{"formula": "CaLuS₂", "sg": "P6₃/mmc, #194", "xc": "GGA-PBEsol", "ρ(300 K) [μΩ-cm]": 23.5}
{"formula": "Sc₄Cu₃", "sg": "R3̄m, #166", "xc": "r²SCAN", "ρ(300 K) [μΩ-cm]": 55.1}
{"formula": "Nb2SiSb3", "sg": "P-4m2", "xc": "r²SCAN", "ρ(300 K) [μΩ-cm]": 52.3}
{"formula": "MgNi₂AuN", "sg": "P4/mmm, #123", "xc": "r²SCAN", "ρ(300 K) [μΩ-cm]": 32.0}
{"formula": "Hf₂ZrC₃", "sg": "I4/mmm, #139", "xc": "r²SCAN", "ρ(300 K) [μΩ-cm]": 16.2}
{"formula": "LuIn2Al", "sg": "P4/mmm", "xc": "r²SCAN", "ρ(300 K) [μΩ-cm]": 11.6}
{"formula": "Zr2Ti3Ir", "sg": "R-3m", "xc": "r²SCAN", "ρ(300 K) [μΩ-cm]": 57.8}
{"formula": "Ti₄AlN₂S", "sg": "P6̄m2, #187", "xc": "GGA-PBEsol", "ρ(300 K) [μΩ-cm]": 29.3}
{"formula": "ZrTiZn", "sg": "P4/nmm, #129", "xc": "r²SCAN", "ρ(300 K) [μΩ-cm]": 76.4}
{"formula": "ZrNbRuN₃", "sg": "P6₃22, #182", "xc": "GGA-PBEsol", "remark": "doubtful", "ρ(300 K) [μΩ-cm]": 83.9}
{"formula": "MgYPdGa", "sg": "F4̄3m, #216", "xc": "GGA-PBEsol", "remark": "doubtful: two programs disagree under PBEsol", "ρ(300 K) [μΩ-cm]": 31.5}
{"formula": "ScZr4NbSi4", "sg": "P4/m", "xc": "r²SCAN", "ρ(300 K) [μΩ-cm]": 52.7}